- La2CoGaO6 [R-3]: HSE06 maximum phonon frequency ω_max at Γ (HSE06, no NAC) 745 cm⁻¹, IR intensity of the strongest mode (HSE06) 1975 km/mol per formula unit, volume-normalised total infrared band strength at the HSE06 level 78.05 km/mol per Å³, strongest IR line intensity normalized to the sum of all IR intensities, calculated with HSE06 22 %, wavenumber of the most intense infrared band calculated with HSE06 421 cm⁻¹
- Br9Sb2 [No. 164]: G0W0 from r2SCAN reduction in band dispersion at EF by G₀W₀ corrections to r²SCAN -19 %, occupied bandwidth from G₀W₀ on top of r²SCAN 4.12 eV, G0W0 quasiparticle weight at the Fermi level (r2SCAN starting point) 0.54
- FeMn2O6Ta(10-17) [No. 146]: r2SCAN (remark: perhaps lowered by a distortion) surface energy per unit area 1.04 J/m^2
- sodium orthoplumbate [No. 63]: r2SCAN E_f -1.41 eV/atom
- CPtV2(10-12) [No. 194]: r2SCAN E_vac − EF 4.05 eV
- GeSc2Te4 [No. 12], temperature: 300, bands: hse06, carriers: holes, doping: 19: AMSET without the carriers' screening of phonons (r2SCAN's bands fitted to HSE06's, with spin-orbit coupling) S (AMSET, p = 10¹⁹ cm⁻³, T = 300 K) 334 μV K⁻¹, maximum p-type power factor at 300 K from AMSET 13.1 μW/(cm K²), p-type PF_max (AMSET, best axis, 300 K) 19.7 μW/(cm K²), AMSET p-type PF_best/PF_worst at 300 K and the optimal doping for the best axis 5.9, dimensionless figure of merit at 300 K, optimized over hole concentration, for an assumed phonon thermal conductivity 0.30
- AsCuIn2Te2 [No. 44]: HSE06 computed energy band gap 0.50 eV
- S2SeZr2 [No. 12]: r2SCAN, for the best-conducting or the mean polarisation (remark: above a zero of ε1 at 2.12 eV that is too damped to count) lowest plasmon energy (best-conducting or mean polarization) 19.75 eV
- Cl12Sc7 [No. 146]: r2SCAN with the gap of HSE06, with independent particles film k at 248 nm 0.28, film refractive index at 248 nm 1.72
- hexagonal antiperovskite Ba3BiN: r2SCAN computed energy band gap 1.13 eV
- CdGa4As4S [R3m]: HSE06+D3 volume 22.5 Å³ per atom
- InS3Sc [No. 36]: r2SCAN static k value 11.8
- MgGeTeO6 [P-31c]: HSE06 computed energy band gap 4.88 eV
- AgAsGa2Se2 [No. 119]: strained cells' stresses (r2SCAN) P-wave modulus (AMSET input) 94 GPa
- HgLi2Se4Si [No. 121]: HSE06 computed energy band gap 2.20 eV
- gadolinium ruthenate(111) [No. 227]: r2SCAN (remark: may be polar) surface energy per unit area 1.24 J/m^2